DFT results

DFT (r2SCAN) run on Li3AlSiO5 (Pna2_1, No. 33) finished: net magnetic moment μ = 0.0 Bohr magnetons per atom
DFT (PBE) run on NaCuZrS3 (Cmcm, No. 63) finished: net magnetic moment μ = 0.0 Bohr magnetons per atom
r2SCAN+D4 run on Bi3AuSe2 (P-3m1, No. 164) finished: net magnetic moment μ = 0.0 Bohr magnetons per atom
DFT (r2SCAN) run on MoP6 (Cmmm, No. 65) finished: net magnetic moment μ = 0.0 Bohr magnetons per atom